DFT results

With HSE, we obtain for the oxygen vacancy near the interface between nitrided SiO₂ and the polar faces of 4H-SiC (in amorphous SiO₂, 4.6 Å from interface 1 (nitrided SiO₂ on Si-face 4H-SiC(0001)), site bonded to 2 Si) (remark: one site in one model; one charge is only metastable; this method missed its lab check; includes rebonding) a vertical transition level for charge -1 to 0 above the VBM of 4H-SiC of 2.31 eV, a structural relaxation energy after vertical charging, q = -1 to q = 0 of 1.79 eV and a 1D configuration coordinate offset ΔQ, charge states 0/-1 of 6.8 amu^½ Å.